Calculated properties

According to harmonic transition-state theory on optB88-vdW//rev-vdW-DF2, splitting of chemisorbed AlCl₃I into adsorbed AlCl₂I and a chlorine adatom on Al-terminated Al₃Ta(110) (remark: the same calculation in rev-vdW-DF2 missed its lab check on barriers) has a log10 of the forward rate constant in s⁻¹ (200 °C) of 5.1, a log10 of the forward rate constant in s⁻¹ (300 °C) of 6.4, a log10 of the forward rate constant in s⁻¹ (400 °C) of 7.3 and a log10 of the backward rate constant in s⁻¹ (300 °C, per site at unit coverages) of 0.1.
According to HSE06 on r²SCAN geometries, an In atom (bonded to 6 O at 2.05 to 2.50 Å) in amorphous phase of In-Ga-Zn-O with 2:3:1 cation stoichiometry (pristine structure from quench run 1) (remark: such values missed their lab check, which had only other elements; a learned potential made the glass) has a quadrupole coupling C_Q of ¹¹⁵In of 351 MHz.
According to PBEsol on r²SCAN+rVV10 geometries, a freestanding (110)-oriented tetragonal ZrO₂ (P42/nmc) thin film with a thickness of 6 cation layers (Miller indices referred to a 3.6 × 3.6 × 5.2 Å cell, 3 H₂O adsorbed per 26 Å² surface cell on each side) (remark: the same calculation in r2SCAN+rVV10 missed its lab check) has a surface energy (mean of both faces, relative to the crystal and free H2O at 0 K) of -0.64 J/m² and an energy change from the bare film (per H2O taken up, negative if favorable) of -1.356 eV.
At the rev-vdW-DF2 level, CHC adsorbed on Co(0001) (slab area 0.85 × 10⁻¹⁴ cm² per cell) shows a work function (8.2 per nm²) of 3.94 eV and a mean Bader charge per adsorbate (8.2 per nm²) of -0.66 e.